Calculated properties

Within DFT (r2SCAN), Ta on C's site in 4H-SiC (P63mc) (on the 2a site with 4 Si neighbours at a mean 1.89 Å) is found to have a shortest Ta–C bond length, q = -1 of 2.27 Å and a distance of the Ta atom from the lattice site, charge -1 of 0.98 Å.